1. O2_ad → 2 O_ad on Rh(111) with a preadsorbed Cl layer of 6.0 atoms nm⁻², 1.01 nm² cell: rev-vdW-DF2 oxygen–oxygen distance in the transition structure (bond being broken) 1.69 angstrom, magnitude of the imaginary vibrational wavenumber at the saddle point, slab kept rigid 405 cm-1, q_Bader(ads) at the TS -0.88 e, ZPE correction to the forward barrier -0.04 eV
2. the reaction O2* → 2 O* on Si-terminated hexagonal MoSi2(10-11): rev-vdW-DF2 (remark: it probably has a faster way to split) oxygen–oxygen distance in the transition structure (bond being broken) 1.62 angstrom, magnitude of the imaginary vibrational wavenumber at the saddle point, slab kept rigid 349 cm-1, q_Bader(ads) at the TS -1.76 e, ZPE correction to the forward barrier -0.03 eV
3. O2* → 2 O* on O-precovered Ir(111) (5.8 O/nm²), 1.03 nm² cell: rev-vdW-DF2 oxygen–oxygen distance in the transition structure (bond being broken) 1.63 angstrom, magnitude of the imaginary vibrational wavenumber at the saddle point, slab kept rigid 374 cm-1, q_Bader(ads) at the TS -0.86 e, ZPE correction to the forward barrier -0.04 eV
4. O2(a) → 2 O(a), CoAl(110), Al/Co termination: rev-vdW-DF2 (remark: it probably has a faster way to split) oxygen–oxygen distance in the transition structure (bond being broken) 1.73 angstrom, magnitude of the imaginary vibrational wavenumber at the saddle point, slab kept rigid 263 cm-1, q_Bader(ads) at the TS -1.57 e, ZPE correction to the forward barrier -0.03 eV